First-principles data

compound	case	functional	remark	quadrupole coupling C_Q of ⁶⁷Zn [MHz]
amorphous InGaZnO4 of low density (5.53 g/cm³)	Zn atom (bonded to 5 O at 1.97 to 2.42 Å), defect-free, quenched sample 1	LAK on r²SCAN geometries	such values missed their lab check; a learned potential made the glass	16.2